crystal & symmetry & functional & depth of the other spin channel's band edge below the valence band maximum [eV] & E_CBM(opposite spin) − E_CBM [eV] \\
\hline
triclinic C18H30CoN8O10 & No. 2 & r2SCAN+rVV10 & 0.40 & 0.07 \\
K3EuSi3O8(OH)2 & Pnma & r2SCAN & 0.76 & 3.78 \\
rhombohedral NpBrClF & No. 160 & r2SCAN+rVV10 & 2.12 & 0.79 \\
CuMn2CrO6 & P1 & r2SCAN+U & 1.30 & 1.91 \\
C6H18Cl2N18NiO4 & P3 & r2SCAN+rVV10 & 0.10 & 0.94 \\
monoclinic CaVO5As & No. 4 & r2SCAN & 3.33 & 0.44 \\
orthorhombic lanthanum magnesium chromium nitride LaMg2CrN4 & No. 31 & r2SCAN & 1.58 & 0.79 \\
triclinic ordered Sr0.5Ca3.5Mn3AlO10 & No. 1 & r2SCAN+U & 0.03 & 0.68 \\
triclinic C18H26CuN4O4 & No. 2 & r2SCAN+rVV10 & 0.32 & 1.42 \\
trigonal francium protactinium chloride Fr2PaCl6 & No. 164 & r2SCAN+rVV10 & 3.16 & 0.40 \\
Ba4NiTa10O30 & C2 & r2SCAN+U & 0.14 & 0.01 \\
TlNiInF6 & P312 & r2SCAN+U & 0.17 & 0.06 \\
Mn2VO4 & P1 & r2SCAN+U & 1.18 & 0.94 \\
monoclinic cesium rubidium neptunium chloride Cs2RbNpCl6 & No. 14 & r2SCAN+U & 2.44 & 0.71 \\
rhombohedral ytterbium scandium oxide Yb3ScO6 & No. 148 & r2SCAN & 0.54 & 3.54 \\
rhombohedral lithium cerium yttrium selenide Li4Ce3YSe8 & No. 166 & r2SCAN & 1.36 & 0.15 \\
triclinic C20H40CuN6O6 & No. 2 & r2SCAN+rVV10 & 0.43 & 1.31 \\
Pb2MnV2O8(OH) & P21/m & r2SCAN+U & 0.66 & 1.27 \\
monoclinic C10H10CoN12O2 & No. 14 & r2SCAN+rVV10 & 0.21 & 0.18 \\
triclinic lithium silver nickel fluoride Li2AgNiF6 & No. 1 & r2SCAN+U & 0.28 & 3.87 \\
trigonal barium palladium chromium oxide Ba2PdCrO6 & No. 164 & r2SCAN & 1.02 & 1.24 \\
trigonal cesium chromium vanadium chloride CsCrVCl6 & No. 149 & r2SCAN+U+rVV10 & 2.32 & 1.37 \\
monoclinic potassium actinium neptunium selenide K3AcNp2Se6 & No. 12 & r2SCAN+rVV10 & 1.64 & 0.32 \\
orthorhombic strontium iron americium oxide SrFe2AmO6 & No. 31 & r2SCAN+U & 0.12 & 1.90 \\